Simulation summary

[r²SCAN+rVV10] a-SiO2 with 4.1 surface OH sites per nm², band of the bend of OH bonded to Si (the higher in wavenumber of 2 such; one mode per cell) at the reacting site before the step O-H* + SiMe3Cl → O-SiMe3* + HCl, simulation cell of 1.5 nm² (remark: such values missed their lab check in r2SCAN+rVV10; one small patch, and a learned potential made the glass): harmonic normal-mode frequency = 1084 cm-1
[r²SCAN+rVV10] clean Ir(111), band of the symmetric C-H stretch of CH3 bonded to Si (3 modes per cell) at the reacting site before the step Cl* + SiMe3* → SiMe3Cl (earlier: SiMe3Cl dissociates at its bond to Cl), simulation cell of 1.0 nm² (remark: such values missed their lab check in r2SCAN+rVV10): intensity-weighted band centre (harmonic) = 2977 cm-1, anharmonic wavenumber estimated from a Morse potential = 2846 cm-1, harmonic frequency with H replaced by D = 2137 cm-1
[rev-vdW-DF2] β-Si3N4(0001) with 6.0 NH2 and 6.0 NH per nm², band of the N-H stretch of weakly hydrogen-bonded NH bonded to two Si (3 modes per cell) at the reacting site before the step N-H* + HfI4 → N-HfI3* + HI, 1.5 nm² cell (remark: such values missed their lab check in r2SCAN+rVV10): intensity-weighted band centre (harmonic) = 3260 cm-1
[DFT-PBEsol] clean Mo(110), band of the wag of H bonded to Mo and Si (one mode per cell) at the reacting site before the step Cl* + SiH3* → SiH3Cl (earlier: SiH3Cl dissociates at its bond to Cl), simulation cell of 1.1 nm² (remark: such values missed their lab check in r2SCAN+rVV10): harmonic normal-mode frequency = 298 cm-1